First-principles data

ωB97M-V//ωB97X-D3(BJ) run on the gas-phase protolysis RhCl3 + (CH3)2NNH2 → Rh(CH3N(CH3)NH)Cl2 + HCl (remark: this method missed its lab check on transition metals' reaction enthalpies; a ground state's spin is unsure) finished: reaction enthalpy ΔHr (298 K) = -110.2 kJ mol⁻¹, Gibbs free energy change for the reaction at 100 °C and 1 bar = -96.4 kJ mol⁻¹, Gibbs free energy change for the reaction at 200 °C and 1 bar = -92.8 kJ mol⁻¹, Gibbs free energy change for the reaction at 300 °C and 1 bar = -89.3 kJ mol⁻¹, Gibbs free energy change for the reaction at 400 °C and 1 bar = -86.0 kJ mol⁻¹
PW6B95-D3(BJ)//ωB97X-D3(BJ) run on homogeneous gas-phase protolytic reaction between Sc(NH₂)Br₂ and NH₃ producing Sc(NH₂)₂Br and HBr (remark: the same calculation in ωB97M-V missed its lab check on transition metals' reaction enthalpies) finished: reaction enthalpy ΔHr (298 K) = 110.2 kJ mol⁻¹
r2SCAN-D4//ωB97X-D3(BJ) run on gas-phase ligand exchange MoCp2Cl2 + BH3 → MoHCp2Cl + BH2Cl (remark: not checked against measurements) finished: reaction enthalpy ΔHr (298 K) = -56.6 kJ mol⁻¹
PW6B95-D3(BJ)//ωB97X-D3(BJ) run on the gas-phase protolysis TiHCl3 + H2 → TiH2Cl2 + HCl (remark: the same calculation in ωB97M-V missed its lab check on transition metals' reaction enthalpies) finished: reaction enthalpy ΔHr (298 K) = 187.7 kJ mol⁻¹
PW6B95-D3(BJ)//ωB97X-D3(BJ) run on homogeneous gas-phase protolytic reaction between Nb(CH₃O)F₄ and CH₃OH producing Nb(CH₃O)₂F₃ and HF (remark: the same calculation in ωB97M-V missed its lab check on transition metals' reaction enthalpies) finished: reaction enthalpy ΔHr (298 K) = 13.1 kJ mol⁻¹
CCSD(T)//ωB97X-D3(BJ) run on homogeneous gas-phase protolytic reaction between Ti(NH₂)F₃ and NH₃ producing Ti(NH₂)₂F₂ and HF (remark: the same calculation in ωB97M-V missed its lab check on transition metals' reaction enthalpies) finished: reaction enthalpy ΔHr (298 K) = 89.3 kJ mol⁻¹
r2SCAN-D4//ωB97X-D3(BJ) run on the gas-phase protolysis W(CH3O)3Cl2 + CH3OH → W(CH3O)4Cl + HCl (remark: the same calculation in ωB97M-V missed its lab check on transition metals' reaction enthalpies; strong spin-orbit coupling is left out) finished: reaction enthalpy ΔHr (298 K) = 16.0 kJ mol⁻¹
CCSD(T)//ωB97X-D3(BJ) run on the gas-phase ligand exchange ScCl3 + SiF4 → ScCl2F + SiClF3 (remark: not checked against measurements) finished: reaction enthalpy ΔHr (298 K) = 45.5 kJ mol⁻¹
PBE0-D3(BJ)//ωB97X-D3(BJ) run on gas-phase oxidative addition CuCp + HI → CuHCpI (remark: the same calculation in ωB97M-V missed its lab check on transition metals' reaction enthalpies; a species has a lower, rearranged form; a species is a high-lying triplet, not what would really form) finished: reaction enthalpy ΔHr (298 K) = 21.7 kJ mol⁻¹
ωB97M-V//ωB97X-D3(BJ) run on the gas-phase protolysis SiH3N(CH3)2 + CH3CH2OH → SiH2(N(CH3)2)(OCH2CH3) + H2 finished: reaction enthalpy ΔHr (298 K) = -106.3 kJ mol⁻¹, Gibbs free energy change for the reaction at 100 °C and 1 bar = -84.7 kJ mol⁻¹, Gibbs free energy change for the reaction at 200 °C and 1 bar = -78.5 kJ mol⁻¹, Gibbs free energy change for the reaction at 300 °C and 1 bar = -72.5 kJ mol⁻¹, Gibbs free energy change for the reaction at 400 °C and 1 bar = -66.6 kJ mol⁻¹
ωB97M-V//ωB97X-D3(BJ) run on the gas-phase protolysis HfFI3 + HF → HfF2I2 + HI (remark: this method missed its lab check on transition metals' reaction enthalpies) finished: reaction enthalpy ΔHr (298 K) = -44.0 kJ mol⁻¹, Gibbs free energy change for the reaction at 100 °C and 1 bar = -49.7 kJ mol⁻¹, Gibbs free energy change for the reaction at 200 °C and 1 bar = -51.6 kJ mol⁻¹, Gibbs free energy change for the reaction at 300 °C and 1 bar = -53.6 kJ mol⁻¹, Gibbs free energy change for the reaction at 400 °C and 1 bar = -55.7 kJ mol⁻¹
PBE0-D3(BJ)//ωB97X-D3(BJ) run on homogeneous gas-phase protolytic reaction between TaBr₃I₂ and HI producing TaBr₂I₃ and HBr (remark: the same calculation in ωB97M-V missed its lab check on transition metals' reaction enthalpies) finished: reaction enthalpy ΔHr (298 K) = 8.6 kJ mol⁻¹
ωB97M-V//ωB97X-D3(BJ) run on homogeneous gas reaction in which WH(O)Cl₃ and SiH₄ swap ligands to yield WH₂(O)Cl₂ and SiH₃Cl (remark: not checked against measurements) finished: reaction enthalpy ΔHr (298 K) = -22.7 kJ mol⁻¹, Gibbs free energy change for the reaction at 100 °C and 1 bar = -29.5 kJ mol⁻¹, Gibbs free energy change for the reaction at 200 °C and 1 bar = -31.4 kJ mol⁻¹, Gibbs free energy change for the reaction at 300 °C and 1 bar = -33.2 kJ mol⁻¹, Gibbs free energy change for the reaction at 400 °C and 1 bar = -35.0 kJ mol⁻¹
PBE0-D3(BJ)//ωB97X-D3(BJ) run on gas-phase ligand exchange SiH2I2 + Al(N(CH3)2)3 → SiHI2N(CH3)2 + AlH(N(CH3)2)2 (remark: not checked against measurements) finished: reaction enthalpy ΔHr (298 K) = 1.7 kJ mol⁻¹
CCSD(T)//ωB97X-D3(BJ) run on gas-phase ligand exchange TiCpCl3 + Zn(C2H5)2 → Ti(C2H5)CpCl2 + Zn(C2H5)Cl (remark: not checked against measurements) finished: reaction enthalpy ΔHr (298 K) = -9.8 kJ mol⁻¹
PW6B95-D3(BJ)//ωB97X-D3(BJ) run on the gas-phase ligand exchange Sn(CH3)Cl + Al(CH3)3 → Sn(CH3)2 + Al(CH3)2Cl (remark: not checked against measurements) finished: reaction enthalpy ΔHr (298 K) = -4.9 kJ mol⁻¹
PBE0-D3(BJ)//ωB97X-D3(BJ) run on the gas-phase oxidative addition Rh(C2H4)Cp + PH3 → RhH(C2H4)(PH2)Cp (remark: the same calculation in ωB97M-V missed its lab check on transition metals' reaction enthalpies) finished: reaction enthalpy ΔHr (298 K) = -135.9 kJ mol⁻¹
ωB97M-V//ωB97X-D3(BJ) run on the gas-phase abstraction Cu(dmap)2 + OH → Cu(CH3N(CH2)CH2CH(CH3)O)(dmap) + H2O, dmap: 1-dimethylamino-2-propoxide (remark: this method missed its lab check on transition metals' reaction enthalpies) finished: reaction enthalpy ΔHr (298 K) = -156.3 kJ mol⁻¹, Gibbs free energy change for the reaction at 100 °C and 1 bar = -157.5 kJ mol⁻¹, Gibbs free energy change for the reaction at 200 °C and 1 bar = -157.6 kJ mol⁻¹, Gibbs free energy change for the reaction at 300 °C and 1 bar = -157.6 kJ mol⁻¹, Gibbs free energy change for the reaction at 400 °C and 1 bar = -157.5 kJ mol⁻¹
ωB97M-V//ωB97X-D3(BJ) run on homogeneous gas reaction in which TaH₃(CH₃O)₂ and SiH₄ swap ligands to yield TaH₄(CH₃O) and SiH₃OCH₃ (remark: not checked against measurements) finished: reaction enthalpy ΔHr (298 K) = 124.2 kJ mol⁻¹, Gibbs free energy change for the reaction at 100 °C and 1 bar = 113.8 kJ mol⁻¹, Gibbs free energy change for the reaction at 200 °C and 1 bar = 110.1 kJ mol⁻¹, Gibbs free energy change for the reaction at 300 °C and 1 bar = 106.2 kJ mol⁻¹, Gibbs free energy change for the reaction at 400 °C and 1 bar = 102.1 kJ mol⁻¹
PW6B95-D3(BJ)//ωB97X-D3(BJ) run on gas-phase ligand exchange GeH4 + Al(N(CH3)2)3 → GeH3N(CH3)2 + AlH(N(CH3)2)2 (remark: not checked against measurements) finished: reaction enthalpy ΔHr (298 K) = 80.0 kJ mol⁻¹
r2SCAN-D4//ωB97X-D3(BJ) run on oxidative addition reaction RuCl₄ + N₂H₄ → Ru(NH₂)₂Cl₄ in the gas phase (remark: the same calculation in ωB97M-V missed its lab check on transition metals' reaction enthalpies; a ground state's spin is unsure; spin-contaminated; a species has a lower, rearranged form; the path may end in a higher isomer of the product) finished: reaction enthalpy ΔHr (298 K) = -73.3 kJ mol⁻¹
CCSD(T)//ωB97X-D3(BJ) run on gas-phase protolytic ligand exchange between RhCl₃ and CH₃CH(CH₃)OH forming Rh(CH₃CH(CH₃)O)Cl₂ and HCl (remark: the same calculation in ωB97M-V missed its lab check on transition metals' reaction enthalpies; a ground state's spin is unsure) finished: reaction enthalpy ΔHr (298 K) = -7.2 kJ mol⁻¹
PBE0-D3(BJ)//ωB97X-D3(BJ) run on homogeneous gas reaction in which SnH(CH₃)₃ and SiH₄ swap ligands to yield SnH₂(CH₃)₂ and SiH₃CH₃ (remark: not checked against measurements) finished: reaction enthalpy ΔHr (298 K) = -18.3 kJ mol⁻¹
r2SCAN-D4//ωB97X-D3(BJ) run on homogeneous gas-phase protolytic reaction between Hf(CH₃O)(NH₂)₃ and NH₃ producing Hf(NH₂)₄ and CH₃OH (remark: the same calculation in ωB97M-V missed its lab check on transition metals' reaction enthalpies) finished: reaction enthalpy ΔHr (298 K) = 78.9 kJ mol⁻¹
ωB97M-V//ωB97X-D3(BJ) run on gas-phase protolysis SiH(N(CH3)2)3 + PH3 → CH3N(CH3)Si(N(CH3)2)(PH2)N(CH3)CH3 + H2 finished: reaction enthalpy ΔHr (298 K) = -6.9 kJ mol⁻¹, Gibbs free energy change for the reaction at 100 °C and 1 bar = 4.3 kJ mol⁻¹, Gibbs free energy change for the reaction at 200 °C and 1 bar = 6.7 kJ mol⁻¹, Gibbs free energy change for the reaction at 300 °C and 1 bar = 8.7 kJ mol⁻¹, Gibbs free energy change for the reaction at 400 °C and 1 bar = 10.4 kJ mol⁻¹
CCSD(T)//ωB97X-D3(BJ) run on addition CrO₂Cl₂(g) + BCl₃(g) → CrO(BCl₂O)Cl₃(g) (remark: not checked against measurements) finished: reaction enthalpy ΔHr (298 K) = 68.1 kJ mol⁻¹
PW6B95-D3(BJ)//ωB97X-D3(BJ) run on homogeneous gas reaction in which TaBr₅ and TiCl₄ swap ligands to yield TaBr₄Cl and TiBrCl₃ (remark: not checked against measurements) finished: reaction enthalpy ΔHr (298 K) = -2.6 kJ mol⁻¹
RPBE//PBE0-D3(BJ) run on gas-phase reaction cyclo[C(CHCHO)CHCHCHCH] → cyclo[C(CHCO)CHCHCHCH] + H finished: heat of reaction, ΔH, at 298 K = 275.5 kJ mol⁻¹
PBE0-D3(BJ)//ωB97X-D3(BJ) run on oxidative addition reaction NiCl₂ + HBr → NiHBrCl₂ in the gas phase (remark: the same calculation in ωB97M-V missed its lab check on transition metals' reaction enthalpies; spin-contaminated; a species has a lower, rearranged form) finished: reaction enthalpy ΔHr (298 K) = 163.3 kJ mol⁻¹
r2SCAN-D4//ωB97X-D3(BJ) run on homogeneous gas reaction in which WOF₄ and In(CH₃)₃ swap ligands to yield WO(CH₃)F₃ and In(CH₃)₂F (remark: not checked against measurements) finished: reaction enthalpy ΔHr (298 K) = 18.9 kJ mol⁻¹
PW6B95-D3(BJ)//ωB97X-D3(BJ) run on gas-phase reaction (CH3C5H4)Rh(C6H8) + CH₃CH₂OH → Rh(CH₃CH₂O)(C6H8) + CH3C5H5, MeCpH: 1-methylcyclopentadiene, chd: 1,3-cyclohexadiene (remark: the same calculation in ωB97M-V missed its lab check on transition metals' reaction enthalpies) finished: reaction enthalpy ΔHr (298 K) = 170.1 kJ mol⁻¹
PW6B95-D3(BJ)//ωB97X-D3(BJ) run on homogeneous gas-phase protolytic reaction between AlH(CH₃)₂ and CH₃CH₂OH producing Al(CH₃CH₂O)(CH₃)₂ and H₂ finished: reaction enthalpy ΔHr (298 K) = -133.0 kJ mol⁻¹